At the ωB97X-D3(BJ) level, the gas-phase ligand exchange InCl3 + BBr3 → InBrCl2 + BBr2Cl shows a length of the first reactant's indium–chlorine bond undergoing reaction of 2.28 angstrom, a Mayer bond order of the reacting In-Cl bond in the first reactant of 1.06, an In Hirshfeld charge (first reactant) of 0.67 e, a d(B–Br) of the reacting bond in the second reactant of 1.89 angstrom, a Mayer bond order of the reacting B-Br bond in the second reactant of 1.38 and a B Hirshfeld charge (reactant 2) of 0.09 e.